Computed values

LAK on r²SCAN geometries predicts that a Zn atom (bonded to 4 O; 3.03 Å from the defect) at interstitial H (charge -1; as a hydroxyl; nearest metals Zn at 2.3 Å, Zn at 2.4 Å, Ga at 3.0 Å, In at 3.0 Å and Zn at 3.0 Å) in low-density a-InGaZnO4 (ρ = 5.53 g/cm³) (remark: such values missed their lab check; a learned potential made the glass; metals trap two of the electrons, and in HSE06 such forms are almost never as stable as charge +1; includes a lasting rearrangement of the glass; the sign means little, as η is near 1) has a QCC C_Q for Zn-67 of 30.7 MHz.
HSE06 on r²SCAN geometries predicts that a Zn atom (bonded to 4 O; 3.73 Å from the defect) at interstitial H (charge +1; as a hydroxyl; nearest metals Zn at 2.3 Å, Zn at 2.4 Å, Zn at 2.4 Å, In at 2.5 Å and Zn at 2.6 Å) in amorphous In-Ga-Zn oxide (In:Ga:Zn = 1:1:4) (remark: such values missed their lab check; a learned potential made the glass; includes a lasting rearrangement of the glass) has a QCC C_Q for Zn-67 of -16.7 MHz.
r²SCAN gives a Zn atom (bonded to 3 O and 1 H; to 4 O without the defect; 1.81 Å from the defect) at an O vacancy holding one H (charge +1; as H on metal; the missing O was bonded to 2 In and 2 Zn; nearest metals Zn at 1.8 Å, Zn at 2.0 Å, In at 2.3 Å, In at 2.6 Å and Ga at 3.4 Å) in amorphous In-Ga-Zn oxide (In:Ga:Zn = 2:1:1) (remark: such values missed their lab check; a learned potential made the glass) a QCC C_Q for Zn-67 of -15.0 MHz and an asymmetry parameter of the nuclear quadrupole interaction of 0.86.
r²SCAN predicts that a Zn atom (bonded to 3 O; to 4 O without the defect; 2.44 Å from the defect) at an O vacancy (charge +2; the missing O was bonded to 1 In and 2 Zn; nearest metals In at 2.4 Å, Zn at 2.4 Å, Zn at 2.7 Å, In at 3.6 Å and In at 3.7 Å) in amorphous indium-zinc oxide (5:1 In:Zn) (remark: such values missed their lab check; a learned potential made the glass) has a QCC C_Q for Zn-67 of 50.2 MHz and an asymmetry parameter of the nuclear quadrupole interaction of 0.48.
HSE06 on r²SCAN geometries predicts that a Zn atom (bonded to 4 O; 2.39 Å from the defect) at an O vacancy holding one H (charge +1; as H on metal; the missing O was bonded to 1 In and 3 Zn; nearest metals Zn at 1.9 Å, Zn at 2.0 Å, In at 2.3 Å, Zn at 2.4 Å and Zn at 3.1 Å) in amorphous indium-zinc oxide (1:3 In:Zn) (remark: such values missed their lab check; a learned potential made the glass) has a QCC C_Q for Zn-67 of 40.6 MHz.
LAK on r²SCAN geometries gives a Zn atom (bonded to 4 O; 3.74 Å from the defect) at an O vacancy (charge +2; the missing O was bonded to 2 In and 1 Zn; nearest metals Zn at 2.0 Å, In at 2.4 Å, In at 2.5 Å, In at 3.4 Å and In at 3.5 Å) in a-In–Ga–Zn–O with cation ratio In:Ga:Zn = 5:1:3 (remark: such values missed their lab check; a learned potential made the glass; the sign means little, as η is near 1) a QCC C_Q for Zn-67 of 20.7 MHz.
r²SCAN with semicore states predicts that a Zn atom (bonded to 5 O at 1.88 to 2.48 Å) in a-In–Ga–Zn–O with cation ratio In:Ga:Zn = 1:2:1 (quenched, defect-free, sample ID 1) (remark: such values missed their lab check; a learned potential made the glass) has a QCC C_Q for Zn-67 of 32.9 MHz.
HSE06 on r²SCAN geometries predicts that a Zn atom (bonded to 3 O; 2.44 Å from the defect) at interstitial H (charge -1; as a hydroxyl; nearest metals Zn at 2.3 Å, Zn at 2.4 Å, Zn at 2.4 Å, Zn at 2.5 Å and In at 2.8 Å) in amorphous indium-zinc oxide (1:5 In:Zn) (remark: such values missed their lab check; a learned potential made the glass; it may ionize in a larger cell; metals trap two of the electrons, and in HSE06 such forms are almost never as stable as charge +1) has a QCC C_Q for Zn-67 of 47.5 MHz.